Computed values

formula & symmetry & system & functional & remark & result \\
\hline
Y$_2$W$_2$O$_9$ & P$\bar{1}$, #2 & - & PBEsol & - & volume per atom 12 Å³/atom \\
Mg$_2$Zn$_2$SeTe$_3$ & P$\bar{4}$m2, #115 & - & PBEsol & - & lowest Γ-point phonon frequency excluding acoustic modes (imaginary reported as negative) 36.55 cm-1 \\
ScTaAu$_8$ & P4/m, #83 & - & HSE06 & - & D(E) averaged from about 0.4 eV below to about 0.4 eV above E$_F$ 0.282 states/eV per atom; Hill-averaged shear modulus G$_H$ 45.33 GPa; E$_{Hill}$ 124.2 GPa; maximum zone-centre vibrational frequency of the computational cell 224.0 cm-1; Poisson's ratio from the Hill-averaged bulk and shear moduli 0.370; isotropic aggregate V$_P$ 3.573 km s⁻¹ \\
CdBe$_2$STe$_2$ & C222, #21 & - & SOGGA & - & volume per atom 20 Å³/atom \\
Ga2PN & P4/mmm & - & GAM & - & volume per atom 14 Å³/atom \\
Ti$_3$Mo$_2$ & R$\bar{3}$m, #166 & +2% (0001) biaxial strain & EAM (force field) & - & volume per atom 17 Å³/atom \\
CsCl-type YAl & - & - & r²SCAN+SOC & - & D(E) averaged from about 0.4 eV below to about 0.4 eV above E$_F$ 0.391 states/eV per atom \\
MgCu$_4$Sn & F$\bar{4}$3m, #216 & - & HSE06 & - & computed band-gap energy 0.0 eV \\
Tl$_2$MnSnTe$_4$ & I$\bar{4}$2m, #121 & - & CAM-B3LYP & - & magnetization M 0.0 μB/atom \\
iron palladium & I4$_1$/amd, #141 & +1% (001) biaxial strain & r2SCAN & - & a-axis length 3.797 Å; lattice constant c 7.687 Å; density ρ 9.727 g cm⁻³; mean NN distance 2.685 Å; minimum first-shell coordination distance d$_{min}$ of Fe 2.685 Å; longest Fe bond length in the first coordination shell 2.701 Å \\
Ti$_3$NbZn$_2$ & P4/mmm, #123 & - & PBEsol & - & lowest Γ-point phonon frequency excluding acoustic modes (imaginary reported as negative) 111.8 cm-1; ρ$_{ph}$(300 K) in the ab plane 38.73 μΩ-cm; phonon-limited resistivity along the c axis at 300 K 99.95 μΩ-cm; electron-phonon interaction constant lambda 0.714; electron mean free path at 300 K 2.151 nm \\
InGaPSb & Pmm2, #25 & uniaxially strained by +1.5% along [100] & SCAN & doubtful: the gap is so narrow that the bands may be crossed or inverted & computed E$_g$ (direct) 0.036 eV \\
GaSF & R3m, #160 & under 6 GPa pressure & rVV10 & - & computed band-gap energy 2.9 eV \\
CaZnO$_2$ & Cmcm, #63 & - & PBEsol & without LO-TO splitting & highest optical phonon frequency at Γ 622 cm-1 \\
MgPt$_6$Ag & Fm$\bar{3}$m, #225 & - & SG4 & doubtful & D(E) averaged from about 0.2 eV below to about 0.2 eV above E$_F$ 0.840 states/eV per atom \\
Zr4GeC2S & P-6m2 & - & HSEsol & - & D(E) averaged from about 0.2 eV below to about 0.2 eV above E$_F$ 0.294 states/eV per atom \\